Calculated properties

| formula | space group | system | method | remark | result |
|---|---|---|---|---|---|
| isolated slab of 7 cation layers cleaved from bulk Fm-3m fluorite CeO₂ parallel to (110) | - | clean surface | r2SCAN on r2SCAN+rVV10 geometries | not checked against measurements | surface energy per unit area (mean of both faces) 1.2 J/m2; energy relative to the bulk cubic (fluorite, Fm-3m) phase 453.8 meV per cation; magnitude of the vacuum-level step across the film 0.00 eV |
| a free-standing (111) film of 5 cation layers cut from monoclinic (P21/c) HfO2 | - | 1×2 cell, bare | one-shot HSE06 on r2SCAN+rVV10 orbitals and geometries | not checked against measurements | surface energy per unit area (mean of both faces) 1.4 J/m2; energy with respect to the bulk monoclinic (P21/c) phase 409.5 meV per cation |
| antipolar Pbca ZrO₂ (100) slab in vacuum (6 cation layers) | - | planes indexed using lattice constants 10.1, 5.3, 5.1 Å, after adsorption of 2 HCl on each face of the 27 Å² cell | r2SCAN+rVV10 | not checked against measurements | surface energy per unit area (mean of both faces, relative to the crystal and free HCl at 0 K) -0.3 J/m2; formation energy relative to monoclinic P21/c bulk and gas-phase HCl at 0 K -58.4 meV per cation; bulk energy of the parent phase with respect to monoclinic P21/c bulk 21.0 meV per cation; total-energy change on adsorption per HCl added to the pristine slab (negative if stabilizing) -2.007 eV |
| isolated slab with 8 metal-atom layers built from bulk ferroelectric Pca21 Hf₀.₅Zr₀.₅O₂ in the (110) orientation | - | P ∥ c, alternating Hf/Zr planes, 3 HF(ads)/37 Å² on each face | one-shot HSE06 on r2SCAN+rVV10 orbitals and geometries | not checked against measurements | surface energy per unit area (mean of both faces, relative to the crystal and free HF at 0 K) -1.0 J/m2; formation energy relative to monoclinic P21/c bulk and gas-phase HF at 0 K -210.3 meV per cation; bulk energy of the parent phase with respect to monoclinic P21/c bulk 66.7 meV per cation; total-energy change on adsorption per HF added to the pristine slab (negative if stabilizing) -1.958 eV |
| hexagonal Pd₂Si(10-11) | P-62m, No. 189 | outer planes as cut: Pd/Pd/Pd/Pd at depths of 0.0/0.3/0.6/1.1 Å | rev-vdW-DF2 | not checked against measurements | surface energy per unit area (at mid-range chemical potentials) 1.9 J/m2; surface energy per unit area (Si-poor limit) 1.7 J/m2; surface energy per unit area (Si-rich limit) 2.1 J/m2 |
| self-standing TiO₂(100) film of 6 cationic layers derived from the bulk brookite structure | - | -2% biaxially strained bare slab, indexed to a 9.2 × 5.4 × 5.1 Å cell | LDA on r2SCAN+rVV10 geometries | not checked against measurements | surface energy per unit area (mean of both faces, relative to the equally strained crystal) 1.4 J/m2; magnitude of the vacuum-level step across the film 0.00 eV |
| hexagonal VSi₂(20-21) | P6₂22, No. 180 | outer planes as cut: VSi2/V/Si2/Si at depths of 0.0/0.6/0.7/1.2 Å | optB88-vdW//rev-vdW-DF2 | not checked against measurements | surface energy per unit area 2.3 J/m2 |
| a free-standing (001) film of 6 cation layers cut from β (C2/m) Ga2O3 | - | indexed on a 12.2 × 3.0 × 5.8 Å cell, 2×1 cell, with 1 H2O taken up on each face per 37 Å² cell | r2SCAN on r2SCAN+rVV10 geometries | the same calculation in r2SCAN+rVV10 missed its lab check | surface energy per unit area (mean of both faces, relative to the crystal and free H2O at 0 K) 0.6 J/m2; total-energy change on adsorption per H₂O added to the pristine slab (negative if stabilizing) -2.301 eV |
| orthorhombic HfSi(101) | Pnma, No. 62 | outer planes as cut: Si/Hf/Hf/Hf at depths of 0.0/0.1/1.1/1.5 Å, axes: 6.9 × 3.8 × 5.2 Å | optB88-vdW//rev-vdW-DF2 | not checked against measurements | surface energy per unit area (at mid-range chemical potentials) 2.6 J/m2 |
| free-standing (0001) film of 4 cation layers cut from hexagonal (P-3m1) La2O3 | - | hkl relative to a 3.9 Å × 3.9 Å × 6.1 Å cell, unpassivated | r2SCAN+rVV10 | not checked against measurements | surface energy per unit area (mean of both faces) 1.0 J/m2; energy relative to the bulk hexagonal (P-3m1) phase 405.8 meV per cation; magnitude of the vacuum-level step across the film 0.00 eV |
| freestanding SnO₂ thin film with (100) surfaces and 4 cation layers derived from the orthorhombic α-PbO₂-type structure (Pbcn) | - | hkl relative to a 4.7 Å × 5.7 Å × 5.2 Å cell, unpassivated | r2SCAN on r2SCAN+rVV10 geometries | not checked against measurements | surface energy per unit area (mean of both faces) 1.9 J/m2; relative energy with respect to the bulk rutile phase (P42/mnm) 947.2 meV per cation; bulk transformation energy from rutile (P42/mnm) to the polymorph from which the slab was cut 50.4 meV per cation; magnitude of the vacuum-level step across the film 0.00 eV |
| cubic Pb | Fm-3m, No. 225 | (9 -1 1) facet, unreconstructed (100) vicinal | r2SCAN+rVV10 on rescaled PBEsol geometries | not checked against measurements | surface energy per unit area 0.5 J/m2 |
| MoSi₂ | - | (2 1 -1) facet, C11b structure, unreconstructed, vicinal to (110), second lowest-energy edge termination in PBEsol at midway chemical potentials, whose least coordinated atom is Si with 5 neighbours, with 1 more Si atom per period than the crystal and its terraces would have | LDA on rescaled PBEsol geometries | not checked against measurements | surface energy per unit area (chemical potentials midway between the pure elements' limits) 2.8 J/m2 |
| (0001)-cut slab of B4 (wurtzite, P63mc) GaN with 4 cationic layers and vacuum on both sides | - | (2×2) cell, F⁻(ads) on the + face, H⁺(ads) on the − face, 3 of each per 35 Å² | LDA on r2SCAN+rVV10 geometries | not checked against measurements | surface energy per unit area (mean of both faces, relative to the crystal and free HF at 0 K) 0.1 J/m2; energy above the bulk hexagonal wurtzite phase (P63mc) plus free HF at 0 K 34.5 meV per cation |
| hexagonal Ti₅Si₃(10-10) | P6₃/mcm, No. 193 | outer planes as cut: Ti2/Si2/Si2/Ti2 at depths of 0.0/0.4/1.8/2.1 Å | optB88-vdW//rev-vdW-DF2 | not checked against measurements | surface energy per unit area (at mid-range chemical potentials) 2.9 J/m2 |
| (010) slab in vacuum with 10 cation layers cleaved from bulk θ-Al₂O₃ (space group C2/m) | - | hkl relative to a 11.8 Å × 2.9 Å × 5.6 Å cell, unpassivated | one-shot HSE06 on r2SCAN+rVV10 orbitals and geometries | not checked against measurements | surface energy per unit area (mean of both faces) 1.9 J/m2; energy relative to the bulk α (corundum, R-3c) phase 417.1 meV per cation; energy of the crystal that it was cut from relative to the bulk α (corundum, R-3c) phase 45.1 meV per cation |